DFT results

1. alpha-quartz SiO₂, Oᵢ defect, charge -1, spin 1/2, about C1 symmetry, nucleus: O with 2 Si at 1.59 to 1.62 Å, 4.45 Å from the atom with the most spin: HSE06 p-orbital spin population in the atom's PAW sphere 0.009 electrons
2. monoclinic HfO₂, Mo_Hf defect, charge -1, spin 3/2, about C1 symmetry, nucleus: O with 2 Hf at 2.00 to 2.11 Å and 1 Mo at 2.02 Å, 2.02 Å from the atom with the most spin: HSE06 p-orbital spin population in the atom's PAW sphere 0.021 electrons